Computed values

V_O carrying 2 extra H atoms near the GeO$_2$/Ge(001) heterointerface, 0.4 Å into the amorphous GeO2 from interface 1 by TASK (remark: one site in one model; one charge is only metastable; the same calculation in HSE06 missed its lab check) → +2/0 trap level above the germanium valence band edge -0.10 eV, +1/0 trap level above the germanium valence band edge -0.50 eV